DFT results

compound; space group; system; method; remark; result
β-PbLi; -; -; MS2; -; density of states within about 0.4 eV of the Fermi energy 0.336 states/eV per atom
AlHf3N; Cmcm; -; GGA-PBEsol; -; density of states within about 0.4 eV of the Fermi energy 0.502 states/eV per atom
Nb3TaIn2Li2N8; C222; -; r²SCAN; doubtful: the average over energy may be far from the value at the Fermi level itself, and can even change the other way; density of states within about 0.4 eV of the Fermi energy 0.249 states/eV per atom
Mo2Nb2TiN5; P3m1; neutral Ti antisite on the Mo site (Ti_Mo) (site 1 of 2), cell size N_atoms = 40; GGA-PBE; -; density of states within about 0.4 eV of the Fermi energy 0.321 states/eV per atom
NbTiO4; Imm2; -; revTPSS; doubtful; density of states within about 0.4 eV of the Fermi energy 0.510 states/eV per atom
HfZr2Ti2N5; Cm; neutral Ti-on-Zr antisite (site 2 of 2), 30-atom cell; r²SCAN; -; density of states within about 0.4 eV of the Fermi energy 0.380 states/eV per atom
ZrTi3N4; Cmmm; neutral N interstitial, 32-atom cell; r²SCAN; -; density of states within about 0.4 eV of the Fermi energy 0.374 states/eV per atom
ScGeSbTe4; R3m; P on the Te site (P_Te) (next to 3 Sc), 1/16 substitution; rev-vdW-DF2; -; density of states within about 0.4 eV of the Fermi energy 0.128 states/eV per atom
HfWC; P3m1; -; GGA-PBEsol; -; density of states within about 0.4 eV of the Fermi energy 0.444 states/eV per atom
AlCu3; P21/m; Zn on the Al site (Zn_Al), doped with 25% zinc; r²SCAN+D4; -; density of states within about 0.4 eV of the Fermi energy 0.259 states/eV per atom
α-Zr; -; substitutional Hf dopant (Hf_Zr), doped with 6.25% hafnium; r²SCAN; -; density of states within about 0.4 eV of the Fermi energy 0.946 states/eV per atom
Al8Cu3Ru; C222; Li on the Cu site (Li_Cu) (site 2 of 3), 1/9 substitution; DFT-LDA; -; density of states within about 0.4 eV of the Fermi energy 0.394 states/eV per atom
MoNbS4; Pmma; -; DFT-LDA; doubtful; density of states within about 0.4 eV of the Fermi energy 0.452 states/eV per atom
A15 Mo3Si; Pm-3n; -; GGA-PBE; -; density of states within about 0.4 eV of the Fermi energy 0.451 states/eV per atom
MoTi; Pm-3m; neutral Ti-on-Mo antisite, 32-atom cell; GGA-PBEsol; -; density of states within about 0.4 eV of the Fermi energy 1.445 states/eV per atom
Al2BiTiO6; R3; -; optB88-vdW; -; "density of states within about 0.4 eV of the Fermi energy 0.353 states/eV per atom; spin polarization around the Fermi energy 94.67 %; largest atomic spin magnetic moment 0.828 Bohr magnetons"